Within PBEsol, SrCaNCl (space group #160) (+2.4% biaxial strain in the (0001) plane) is found to have an E_strained − E_unstrained of 9.525 meV per atom and an avg. in-plane stress (+ = tension) of 2.997 GPa.

Within MACE-MPA-0 (machine-learned potential), MnFeNi₆ (space group #123) (+3.6% uniaxial strain along [001], other dimensions held) is found to have an E_strained − E_unstrained of 12.48 meV per atom and an axial stress under uniaxial loading (tensile positive) of 9.722 GPa.

Within PET-OMAD-S (machine-learned potential), TaTiRe₂ (space group #10) (-1.5% biaxial strain in the (001) plane) is found to have an E_strained − E_unstrained of 7.007 meV per atom and an avg. in-plane stress (+ = tension) of -4.963 GPa.

Within PBE, In₂GaAlN₄ (space group #7) (+1.6% biaxial strain in the (001) plane) is found to have an E_strained − E_unstrained of 6.912 meV per atom and an avg. in-plane stress (+ = tension) of 5.034 GPa.

Ge5Si (space group Imm2) (-2% uniaxial strain along [100]) was studied in Tersoff (force field), where its E_strained − E_unstrained equals 4.002 meV per atom and its axial stress under uniaxial loading (tensile positive) equals -2.866 GPa.

Ti₃MoCo₂ (space group #42) (+3% uniaxial strain along [100]) was studied in EAM (force field), where its E_strained − E_unstrained equals 5.407 meV per atom and its axial stress under uniaxial loading (tensile positive) equals 3.705 GPa.

Within BKS (force field), low quartz (silica) (+2% biaxial strain in the (0001) plane, other dimensions held) is found to have an E_strained − E_unstrained of 3.007 meV per atom and an avg. in-plane stress (+ = tension) of 1.812 GPa.

Within PET-OMat-S (machine-learned potential), silver antimony selenide (AgSbSe₂) (space group #123) (+1.5% uniaxial strain along [110]) is found to have an E_strained − E_unstrained of 1.247 meV per atom and an axial stress under uniaxial loading (tensile positive) of 1.094 GPa.

Within rVV10, MoAsF (space group R3m) (+0.75% uniaxial strain along [1-100]) is found to have an E_strained − E_unstrained of 0.412 meV per atom and an axial stress under uniaxial loading (tensile positive) of 1.173 GPa.

PbSn₄S₅ (space group #139) (-1% uniaxial strain along [001]) was studied in MACE-MPA-0 (machine-learned potential), where its E_strained − E_unstrained equals 0.889 meV per atom and its axial stress under uniaxial loading (tensile positive) equals -1.128 GPa.

Within PET-OMAD-S (machine-learned potential), WGeSi (space group #12) (+2.4% biaxial strain in the (010) plane) is found to have an E_strained − E_unstrained of 20.82 meV per atom and an avg. in-plane stress (+ = tension) of 9.392 GPa.

Within r2SCAN, NbRuO₄ (space group #65) (+1% biaxial strain in the (010) plane) (remark: doubtful) is found to have an E_strained − E_unstrained of 4.258 meV per atom.